* alpha-quartz GeO<sub>2</sub>, Ru<sub>Ge</sub> defect: r2SCAN with HSE06 band edges (remark: less sure for a partly filled d or f shell; a charge may not be stable; the host's gap may be too narrow) charge-state transition level (0/-1) referenced to the VBM 4.80 eV, charge-state transition level (0/-1) under the CBM 0.69 eV, charge-state transition level (-1/-2) referenced to the VBM 5.02 eV, charge-state transition level (-1/-2) under the CBM 0.47 eV